formula; space group; theory; electron effective mass [m₀]
NaSrAs; P6̄2m; r2SCAN+rVV10; 0.18
ThTa₄O₁₂; I4/mmm; r2SCAN; 0.52
CuFeAlO₄; C222₁; r2SCAN+U; 14.00
Zn₂SnSe₄; I4̄2m; r2SCAN+rVV10; 0.20
RbSr₂USe₅; Immm; r2SCAN+rVV10; 5.40
C₁₂H₈Br₂FeN₄; Pnnm; r2SCAN+rVV10; 8.60
Ca₄Mg[B₄O₆(OH)₆](CO₃)₂; C2/m; r2SCAN+rVV10; 1.80
Ti₂O₃; Immm; r2SCAN+U; 2.30
Tl₂Ag₂PdO₆; C2/m; r2SCAN; 0.51
SrCr2(SeO3)4; P2/m; r2SCAN+U; 8.60
Fe₂PaVO₈; I4̄m2; r2SCAN+U; 9.50
BaCu2HfSe4; I222; r2SCAN+rVV10; 0.59
RbGa3P6O20; C2221; r2SCAN; 0.56
Mn₂SiO₅; Pnnm; r2SCAN+U; 12.00
C₁₁H₈BrN₃O; P1̄; r2SCAN+rVV10; 6.00
ReF₇; P1̄; r2SCAN+rVV10; 10.00